Al5Co2 (space group No. 194), substitutional mercury impurity at the aluminum site (next to 6 Al and 6 Co), 1 out of 20 | DFT-HSE06 | density of states within about 0.4 eV of the Fermi energy 0.234 states/eV per atom
Mg3CuAl3Ge2 (space group P31m), neutral Mg interstitial, 27-atom cell | SG4 | density of states within about 0.4 eV of the Fermi energy 0.276 states/eV per atom